Computed values

When chalcopyrite MgSnAs2 (I-42d) is calculated with r²SCAN+D3(BJ), the volume per atom is 27.2 Å³ per atom.
We ran DFT (PBE) on Hg6PAs (P-6m2) and found that its ΔH_f is 0.29 eV atom⁻¹.
When Au2ClBr (I4_1md) is calculated with DFT (PBE), the m_e* is 1.04 m_0.
We ran vdW-DF2 on Si3GeO8 (C2/m) and found that its volume per atom is 9.0 Å³ per atom.
We ran DFT (r2SCAN) on Re2Co4TlGa (R-3m) (on the lattice of Mn2Co4TlGa) and found that its magnetic moment is 1.00 μB per atom.
When a sheet of MgCdCl4 is calculated with DFT (PBEsol), the electron affinity is 3.59 eV.
When a 2D sheet of cadmium selenide is calculated with DFT-LDA (remark: doubtful), the electron affinity is 4.96 eV.
We ran HSE06@PBE on SnSiC2 (P6_3mc) (-0.75% strain applied along the [11-20] axis) and found that its calculated E_gap is 2.41 eV.
We ran PET-OMAD-S (machine-learned potential) on GaAlSb2 (R3m) and found that its volume per atom is 28.8 Å³ per atom.
We ran rev-vdW-DF2 on germanium(II) oxide (P4/nmm) and found that its largest normal-mode wavenumber at the simulation cell's Brillouin-zone center is 471.2 1/cm.
We ran LAK on PZT 50/50 (P4/mmm) (with the lattice vectors of Ba2ZrTiO6) and found that its calculated direct gap E_g,dir is 2.204 eV.
When Sc3Al2N5 (R-3m) is calculated with WC, the directionally averaged hole effective mass (harmonic mean) is 0.459 m_0.